free-standing wurtzite (P6_3mc) ZnO(11-20) slab with 10 cation layers, with 3 H2O taken up on each face per 29 Å² cell by LDA on r2SCAN+rVV10 geometries (remark: not checked against measurements) => E − E(bulk P63mc wurtzite + free H2O) at 0 K -198.6 meV per cation
free-standing (100) film of 6 cation layers cut from body-centred tetragonal (P42/mnm) GaN, indexed on a 5.5 × 5.5 × 3.2 Å cell, 2×1 cell, with 2 H2O taken up on each face per 35 Å² cell by PBEsol on r2SCAN+rVV10 geometries (remark: not checked against measurements) => E − E(bulk P63mc wurtzite + free H2O) at 0 K 28.7 meV per cation, energy of the crystal that it was cut from relative to the bulk wurtzite (P63mc) phase 114.1 meV per cation
free-standing wurtzite (P6_3mc) AlN(10-10) slab with 6 cation layers, 2×1 cell, with 2 H2O taken up on each face per 31 Å² cell by one-shot HSE06 on r2SCAN+rVV10 orbitals and geometries (remark: not checked against measurements) => E − E(bulk P63mc wurtzite + free H2O) at 0 K -136.9 meV per cation